Simulation summary

We ran DFT-PBE on orthorhombic Pt2SiGe [Pmc21] (remark: doubtful: it includes the strain energy of another functional's geometry) and found that its energy of mixing from PtSi and PtGe in the Pnma structure is 16.51 meV/atom.